[HSE06 on r2SCAN geometries] amorphous InGaZnO4, Ga atom (bonded to 4 O; 3.22 Å from the defect) at an O vacancy holding one H (charge -1; as H on metal; the missing O was bonded to 1 In, 1 Ga and 1 Zn; nearest metals In at 1.9 Å, Ga at 2.1 Å, Zn at 2.1 Å, Ga at 2.8 Å and Ga at 3.2 Å) (remark: such values missed their lab check; a learned potential made the glass; it may ionize in a larger cell; metals trap two of the electrons, and in HSE06 such forms are almost never as stable as charge +1): quadrupole coupling C_Q of ⁷¹Ga = -20.8 MHz